DFT (LDA) predicts that α-Ti2O3 (+1% uniaxial strain along [0001]) (remark: doubtful) has a density of states within about 0.2 eV of the Fermi level of 0.439 states/eV per atom.
DFT-PBEsol gives PbTiO2S (space group Pmm2) (at 3 GPa) a volume of 15.1 Å³/atom.
DFT-PBEsol predicts that InGaAl2N4 (space group Cm, #8) (-2.4% uniaxial strain along [010]) has a static dielectric constant of 10.0.
DFT-r2SCAN predicts that HVO2 (space group Cmcm, #63) has a formation energy of -2.02 eV/atom.
DFT-PBE predicts that In5GaP6 (space group Pm, #6) has a mean electron effective mass of 0.07 m_e.
DFT-r2SCAN predicts that TlNbS3 (space group Pnma) has a calculated smallest direct gap of 0.668 eV.
r²SCAN+rVV10 gives YAl2BN4 (space group Cm) (at 6 GPa) a calculated band gap of 2.17 eV.
Experimentally, SiS2 (Ibam) has a density of 2020 kg/m³ (298 K). PBE+D3(BJ) predicts that SiS2 (space group P42/nmc, #137) has a density of 2.493 g/cm³, a mean distance to the nearest neighbour of 2.157 Å, a lattice constant a of 3.355 Å, a lattice constant c of 10.92 Å and a shortest distance from Si to another atom of 2.157 Å.